DFT results

BaGa<sub>2</sub>LaZn<sub>2</sub> (P-3m1, no. 164)
functional: GGA-PBEsol
elastic constant C33: 64.77 GPa
elastic constant C44: 19.80 GPa
Drude plasma energy (mean over directions): 2.990 eV
Drude plasma energy (in the basal plane): 3.445 eV
Drude plasma energy (along c): 1.754 eV
resistivity times mean free path, ρλ (mean over directions): 27.41 10⁻¹⁶ Ω m²